Computed values

formula & space group & case & theory & result & measured \\
\hline
Si2CGe & P3m1 & neutral Si vacancy defect (4-fold site), 36-atom host supercell & PBE & electronic density of states near the Fermi level (within about 0.4 eV) 0.159 states/eV per atom & - \\
Ge9Sn & R3m & neutral Ge vacancy (site 6 of 9), 30-atom cell & PBE & electronic density of states near the Fermi level (within about 0.4 eV) 0.227 states/eV per atom & - \\
tetragonal SrRuO3 & I4/mcm & - & PBE & electronic density of states near the Fermi level (within about 0.4 eV) 0.523 states/eV per atom; spin polarization near E_F -22.56 %; maximum spin magnetic moment on a single atom 1.206 μB & SrRuO3 (perovskite, Pnma): ordered moment = 1.4 μB (for Ru, neutron diffraction) \\
Cu & Fm-3m & - & WC & electronic density of states near the Fermi level (within about 0.4 eV) 0.339 states/eV per atom & - \\
L10 ZnPd & - & Pt replacing Pd, 1 out of 16 & PBE & electronic density of states near the Fermi level (within about 0.4 eV) 0.246 states/eV per atom & - \\
HfNbCN & R3m & Zr substituting for Hf, 7.69% Zr & r2SCAN+D3(BJ)-ATM & electronic density of states near the Fermi level (within about 0.4 eV) 0.306 states/eV per atom & - \\
Al2B2P3N & Pm & - & PBE+D3(BJ) & electronic density of states near the Fermi level (within about 0.4 eV) 0.086 states/eV per atom & - \\
PdCu7 & Pmmm & - & r2SCAN & electronic density of states near the Fermi level (within about 0.4 eV) 0.283 states/eV per atom & - \\